- trigonal HfMo2S8 (No. 164): GGA-PBEsol effective mass of electrons 0.72 m_0